First-principles data

Fr2GeRnF6 in I4/mmm, No. 139, compare: mixture by GGA-PBE -> bandgap (GGA-PBE) 5.28 eV